Calculated properties

| crystal | system | theory | remark | result |
|---|---|---|---|---|
| clean amorphous InGaZnO4 after addition of HCl at 6.0 nm⁻² | recoil ejection of GaCl from the surface, kick along the outward normal to the group GaCl as a whole with ligands that it shared with its neighbours, which has 4 Ga-O and 1 Cl-Zn bonds to the surface and whose Ga lies 3.52 Å below the highest atom, 1.16 nm² cell at 0 K | r²SCAN molecular dynamics | not checked against measurements; may be off, as the trajectory didn't conserve energy well; it passes close to another atom; a learned potential made the glass; the threshold for a recoil of one of its atoms alone could be quite different | Eth (Ga ejected as GaCl2(OH)) 13.9 eV |
| pristine W(110) after an uptake of 10.6 Cl atoms nm⁻² | recoil ejection of WCl from the surface, WCl group with 10 W–W bonds to the solid and its W at 2.38 Å below the outermost atom, launched as a whole along the outward normal, 0.85 nm² surface cell, T = 0 K | r²SCAN molecular dynamics | this method missed its lab check on differences between elements' cohesive energies; it passes close to another atom; the threshold for a recoil of one of its atoms alone could be quite different | threshold recoil energy 10.6 eV; ratio of the recoil energy threshold to the removal energy with atoms held fixed 1.26 |